DFT results

Rb2PtBr3Cl [Amm2] was studied in HSE06 hybrid DFT, where its calculated minimum vertical gap between the valence and conduction bands equals 2.98 eV, its calculated band-gap energy (incl. SOC) equals 2.75 eV and its calculated E$_g$^dir (with SOC) equals 2.75 eV.
Within r²SCAN+rVV10, SrLaTeSe [R3m, no. 160] is found to have an abs. cross section per particle volume (small sphere in water, 400–700 nm) of 8.0 μm²/μm³ and an abs. cross section per particle volume (small sphere in water, 700–1350 nm) of 23 μm²/μm³.
Within r²SCAN+rVV10, Rb$_4$LaNd$_3$Se$_8$ [R$\bar{3}$m, no. 166] is found to have an electron DOS effective mass of 1.1 m₀, an effective density of states in the conduction band at 300 K of 3e+19 cm^-3, a gap to the next-higher conduction band of 0.00 eV, a valence-band hole effective mass of 0.83 m₀, an effective hole mass for density of states calculations of 1.6 m₀ and a N$_V$ (300 K) of 5.1e+19 cm^-3.
La$_4$NiGe [C2/c, no. 15] was studied in r2SCAN meta-GGA, where its average La Bader charge equals 0.83 e, its average Ni Bader charge equals -1.44 e and its average Ge Bader charge equals -1.88 e.
C$_{10}$H$_{12}$Cl$_2$O$_4$ [P2$_1$/c, no. 14] was studied in r²SCAN+rVV10, where its distance to the convex hull equals 247 meV per atom, its atomisation energy per atom equals 4.61 eV atom⁻¹ and its D$_{calc}$ equals 1.59 g/cc.
Within r2SCAN meta-GGA, ScIrGa$_4$Al [P4/mmm, no. 123] is found to have an average Sc Bader charge of 1.42 e, an average Ir Bader charge of -1.45 e, an average Ga Bader charge of -0.03 e and an average Al Bader charge of 0.17 e.
Within r²SCAN+rVV10, lanthanum oxynitrate [Pcca, no. 54] is found to have an electron band mass of 11.00 m₀.
Within r2SCAN meta-GGA, CaFeSi$_2$ [P2$_1$/m, no. 11] is found to have a V/N of 17.2 Å³/atom.